{"formula": "a-In–Ga–Zn–O with cation ratio In:Ga:Zn = 2:1:1", "case": "O atom (bonded to 2 In and 1 Ga at 1.85 to 2.19 Å), non-defective cell, melt-quench realization 7", "xc": "HSE06 on r2SCAN geometries", "remark": "such values missed their lab check; a learned potential made the glass", "electric quadrupole coupling constant C_Q of the O-17 nucleus [MHz]": 5.43}
{"formula": "RhSi (rhodium silicide)", "sg": "Pnma, orthorhombic", "case": "(111) surface plane, outer planes as cut: Rh/Rh/Si/Rh at depths of 0.0/0.2/1.1/1.2 Å, axes: 5.6 × 3.1 × 6.4 Å", "xc": "RPBE//rev-vdW-DF2", "remark": "not checked against measurements", "surface energy (at mid-range chemical potentials) [J/m2]": 1.7}